AgAl4O7 (C2/m) was studied in DFT-r2SCAN, where its atomic volume equals 10.4 Å^3/atom.
Zr2O3 (P-4m2) was studied in DFT-r2SCAN, where its smallest principal plasma frequency equals 1.56 eV, its ωp (maximum over directions) equals 2.27 eV, its a-axis plasma frequency equals 2.27 eV, its plasma energy along the b direction equals 2.27 eV, its plasma frequency for light polarized along c equals 1.56 eV and its RMS Fermi velocity vF,rms equals 3.69 10⁵ m/s.
Within DFT-r2SCAN, Ba₇Ge₄Te₅ (Pm) is found to have an atomic volume of 40.7 Å^3/atom.
Mn₂Dy₂O₇ pyrochlore was studied in DFT-HSE06 (remark: 4f levels left out), where its calculated minimum direct band gap equals 2.68 eV.
Within r²SCAN+U, ZnCuF₅ (P2₁/c) is found to have an elongation of the equilibrium crystal shape of 1.09, a relative area of the most exposed facet family in the Wulff construction of 28 % and an equilibrium crystal shape (ECS) sphericity Ψ of 0.90.
Mg₁₉Ba₅Ge₁₂ (P6̄2m) was studied in DFT-r2SCAN, where its shear modulus equals 34 GPa and its Young's modulus of elasticity equals 84 GPa.
Within r²SCAN+rVV10, CdF2·H2O (C2) is found to have a ΔEf of -1.75 eV/atom.
Within r²SCAN+rVV10, AlGaNaAsTe₂ (Pmm2) is found to have a calculated VBM–CBM gap of 0.70 eV.
Within DFT-r2SCAN, ordered LiMg₀.₃Zn₀.₇N(1 0 3) surface (P4̄m2) (remark: may be polar) is found to have a surface energy per unit area of 1.21 J m⁻².
Within DFT-HSE06, MgIn2SeS3 (C2/m) is found to have a calculated minimum direct band gap of 1.63 eV.
Within DFT-r2SCAN, AgBaGe (P6₃/mmc) is found to have an atomic volume of 28.9 Å^3/atom.
Within r²SCAN+rVV10, the (11-23) surface of Zn4InAsSe4 (R3m) is found to have a surface energy per unit area of 0.62 J m⁻².
SrLi₂SiO₄ (P3₁21) was studied in DFT-r2SCAN, where its calculated VBM–CBM gap equals 5.37 eV.
Within r²SCAN, quasi-harmonic to first order, Zr5ZnSn3 (P63/mcm) is found to have a r²SCAN orientation-averaged coefficient of linear thermal expansion at 300 K of 9.0 ×10⁻⁶ K⁻¹, a r²SCAN mean coefficient of linear thermal expansion (CLTE) between 300 and 1000 K of 9.4 ×10⁻⁶ K⁻¹, an average Grüneisen parameter at 300 K (r2SCAN) of 1.61 and an isochoric temperature derivative of pressure at 300 K from r2SCAN of 3.04 MPa/K.
Within r²SCAN+rVV10, the neutral Nb vacancy (V_Nb) in Be₇PdNb (R3̄m) is found to have a net magnetic moment of the vacancy supercell relative to the pristine supercell of 0.00 Bohr magnetons.
SrSF (Cmce) was studied in DFT-r2SCAN, where its ΔEf equals -2.94 eV/atom.